According to r2SCAN+rVV10, WF6 adsorbed on Ge(100)-(2×1), with one SH and one H on each dimer, and every SH on the same side of the row (coverage 0.78 per nm², intact) (remark: not checked against measurements; the gap nearly closes, so it's sensitive to the cell and method) has a binding energy to the surface (negative if bound) of -0.35 eV.

According to GGA-PBEsol, random substitution of copper by tantalum in cubic Cu (Fm-3m) (N_defects/N_sites = 2.9/100) has a shortest Ta–Ta distance of 2.63 Å, a closest Ta···Cu contact of 2.53 Å and a shortest Cu–Cu distance of 2.46 Å.